## RaCdF4 (#36)
r2SCAN results
energy above the convex hull: 17 meV per atom
atomisation energy per atom: 4.28 eV atom⁻¹
ρ: 6.43 g/cc
DFT+SOC formation energy: -3.263 eV atom⁻¹